Within r²SCAN, CuGaPt2Y (#119) is found to have a width of hyperbolic range of 0.00 eV and a mean interband ε2 from 800 to 2500 nm of 44.
GeNi2Yb (#194) was studied in r²SCAN, where its field gradient Vzz (Ni) equals 2.65 ×10²¹ V/m², its field gradient's asymmetry (Ni) equals 0.00, its quadrupole coupling size (Ni) equals 10.4 MHz, its highest NQR line (Ni) equals 5.18 MHz, its field gradient Vzz (Ge) equals 12.1 ×10²¹ V/m² and its field gradient's asymmetry (Ge) equals 0.00.
BiGa3(BO3)4 (R32) was studied in r²SCAN, where its bulk over shear modulus equals 2.68, its longitudinal sound speed equals 7.19 km/s, its transverse sound speed equals 3.59 km/s, its mean sound speed equals 4.03 km/s, its Debye temperature equals 561 K and its minimum lattice thermal conductivity equals 1.8 W/(m K).
CsH3P2O7·H2O (#2) was studied in r²SCAN, where its electrons per atom (filled shells, O 2p) equals 5.0 and its band centre from the valence band top (filled shells, O 2p) equals -2.67 eV.
Within r²SCAN+rVV10, C11H11CdNO5 (#2) is found to have an electron effective mass of 29.00 electron masses.
Within r²SCAN+rVV10, Cl7CsIn2Mg2 (#155) is found to have a mean Bader charge (Cs) of 0.89 e, a mean Bader charge (Mg) of 1.72 e, a mean Bader charge (In) of 0.73 e and a mean Bader charge (Cl) of -0.83 e.
Cs6AuH5 (C2/m) was studied in r²SCAN+rVV10 shifted to the HSE06 gap, where its refractive index at long wavelengths equals 1.81, its electronic permittivity equals 3.29, its refractive index at 589 nm equals 1.91, its birefringence at long wavelengths equals 0.001, its birefringence at 589 nm equals 0.002 and its Abbe number equals 8.9.
Within r²SCAN, Sr3TaO6 (C2/m) is found to have a nearest neighbours (Ta–O) of 1.99 Å and a nearest neighbours (Sr–O) of 2.43 Å.
Li2MgPd3O8 (R-3m) was studied in r²SCAN, where its electron density of states mass equals 3.7 m_e, its effective density of conduction states at 300 K equals 1.8e+20 per cm³, its distance to the next conduction band equals 0.11 eV, its hole mass equals 4.1 m_e, its hole density of states mass equals 9.0 m_e and its effective density of valence states at 300 K equals 6.8e+20 per cm³.
Within r²SCAN+U, Ba2NpO6Pu (#12) is found to have a largest spin moment within a sphere of 3.57 μB.
Within r²SCAN, Ni3Pt4Zn (I4/mmm) is found to have a magnetisation of 0.41 T and a spin polarisation at Fermi level of -52 %.
Within r²SCAN+U+rVV10 shifted to the HSE06 gap, Cl2F2MnTl2 (#139) is found to have a refractive index at long wavelengths of 2.00, an electronic permittivity of 4.01, a refractive index at 589 nm of 2.06, a birefringence at long wavelengths of 0.050, a birefringence at 589 nm of 0.061 and a Abbe number of 23.
Al2Au9Ca3 (#71) was studied in r²SCAN, where its states at the Fermi level per eV per atom of its element (Ca 3d) equals 0.25, its states at the Fermi level per eV per atom of its element (Au 5d) equals 0.061 and its states at the Fermi level per eV per atom of its element (Al 3p) equals 0.43.
Within r²SCAN, La5O12Rh2 (#12) is found to have a largest spin moment within a sphere of 0.68 μB.
CsRb2SbI6 (R3) was studied in r²SCAN+rVV10, where its volume equals 51.2 Å³ per atom.
Ba3In2Sb4 (#58) was studied in r²SCAN+rVV10, where its energy above hull equals 11 meV/atom, its cohesive energy equals 3.51 eV/atom, its density equals 5.52 g/cm³ and its formation energy with spin-orbit coupling equals -0.937 eV/atom.
Ir2NiSc4 (#166) was studied in r²SCAN, where its formation energy equals -0.85 eV per atom.
Within r²SCAN, CuMg3Y3Zn2 (#189) is found to have an electrons per atom (filled shells, Y 4d) of 2.5, a band centre from the Fermi level (filled shells, Y 4d) of -1.38 eV, an electrons per atom (filled shells, Cu 3d) of 9.8, a band centre from the Fermi level (filled shells, Cu 3d) of -3.06 eV, an electrons per atom (filled shells, Zn 3d) of 9.9 and a band centre from the Fermi level (filled shells, Zn 3d) of -7.12 eV.
Within r²SCAN, Au3Zr2 (#129) is found to have a permittivity at 633 nm (ε1) of 10 and a permittivity at 633 nm (ε2) of 24.
H2I2Mn (#12) was studied in r²SCAN+U+rVV10, where its electron mass within layers equals 0.81 m_e, its electron density of states mass equals 2.7 m_e, its effective density of conduction states at 300 K equals 1.1e+20 per cm³, its distance to the next conduction band of its spin equals 0.72 eV, its distance to the conduction bottom of the other spin equals 0.32 eV and its hole mass equals 1.9 m_e.
BaSr2Zn9 (R-3m) was studied in r²SCAN, where its resistivity times mean free path along worst axis equals 21.6 ×10⁻¹⁶ Ω m².
The 193Ir Mössbauer spectrum of FeIrCuGa (F-43m) was studied in r²SCAN, where its isomer shift against Ir metal (Ir) equals 0.32 mm/s and its quadrupole splitting (Ir) equals 0.00 mm/s.
Au3NiPd4 (#139) was studied in r²SCAN, where its volume equals 15.5 Å³ per atom.
Hf2TaCo2 (Immm) was studied in r²SCAN, where its shear modulus equals 49.4 GPa, its Young's modulus equals 136 GPa, its Poisson ratio equals 0.37, its density equals 13.2 g/cm³, its hydrostatic bulk modulus equals 175 GPa and its universal anisotropy index equals 0.28.